Simulation summary

formula	case	theory	remark	result
the reaction N2O* → NO* + N* on Rh(111) precovered with 1.9 (EtCp) per nm²	1.57 nm² cell	harmonic transition-state theory on rev-vdW-DF2	this method missed its lab check on clean surfaces' barriers	log10 k_fwd (s⁻¹) at 200 °C 8.1; log10 k_fwd (s⁻¹) at 300 °C 9.0; log10 k_fwd (s⁻¹) at 400 °C 9.6; log₁₀(k_−1/s⁻¹), reverse step, per site with θ = 1 for each reacting adsorbate, T = 300 °C -5.8; base-10 logarithm of the reaction probability per incident gas molecule at 300 °C, if not blocked by the layer -0.2
elementary step CH3OH* → CH3O* + H* on Ru(10-15) precovered with 1.8 cyclopentadienyl groups per nm²	1.69 nm² cell	harmonic transition-state theory on RPBE//rev-vdW-DF2	-	log10 k_fwd (s⁻¹) at 200 °C 8.7; log10 k_fwd (s⁻¹) at 300 °C 9.5; log10 k_fwd (s⁻¹) at 400 °C 10.0; log₁₀(k_−1/s⁻¹), reverse step, per site with θ = 1 for each reacting adsorbate, T = 300 °C 1.5